RPBE run on cubic KPaO3 (Pm-3m), compare: elements finished: Eg (RPBE) = 3.04 eV
RPBE run on Sc2Ni12P7 (P-6), compare: mixture finished: Eg (RPBE) = 0.00 eV